Calculated properties

YBiSc2(BO3)4 (space group R-3, #148); HSE; computed fundamental gap including spin–orbit effects: 4.57 eV
CaTeO3 (space group Pca21, #29); HSE; computed lowest direct bandgap: 4.80 eV
Ga2Nb5O10 (space group Amm2); r²SCAN; E_f: -2.27 eV/atom
Ca2Cu(PO4)2 (space group C2/m, #12), (001) surface; r2SCAN+U+rVV10; VBM depth below vacuum: 7.05 eV